| crystal | symmetry | functional | result | experiment |
|---|---|---|---|---|
| Er₂Co₂Tl | Cmmm | DFT-r2SCAN | crystal density 10.68 g/cm3; energy relative to competing phases -26 meV atom⁻¹; total DOS at the Fermi energy 0.54 per eV per atom | - |
| YbNiGa | Pnma | DFT-r2SCAN | crystal density 9.61 g/cm3; energy relative to competing phases -12 meV atom⁻¹; atomisation energy per atom 3.73 eV per atom; total DOS at the Fermi energy 1.08 per eV per atom | - |
| Na₃BaLaO₄ | P2₁/m | DFT-r2SCAN | crystal density 4.44 g/cm3; energy relative to competing phases 76 meV atom⁻¹; atomisation energy per atom 4.56 eV per atom | - |
| Sr2SiS4 | P21/m | DFT-r2SCAN | crystal density 3.19 g/cm3; atomisation energy per atom 4.69 eV per atom | density 3.23 g/cm³ (monoclinic, X-ray density) |
| KZn₄P₃ | R-3m | DFT-r2SCAN | crystal density 4.10 g/cm3; energy relative to competing phases -8 meV atom⁻¹; atomisation energy per atom 2.52 eV per atom | - |
| LaTh2SbO4 | P4/mmm | DFT-r2SCAN | crystal density 8.63 g/cm3; energy relative to competing phases 99 meV atom⁻¹; atomisation energy per atom 7.15 eV per atom | - |
| HfNF | P213 | DFT-r2SCAN | crystal density 9.50 g/cm3; atomisation energy per atom 6.61 eV per atom | - |
| BaLa₅In₂ | P4/mmm | r2SCAN+rVV10 | crystal density 6.62 g/cm3; energy relative to competing phases 68 meV atom⁻¹; atomisation energy per atom 3.91 eV per atom; total DOS at the Fermi energy 1.05 per eV per atom | - |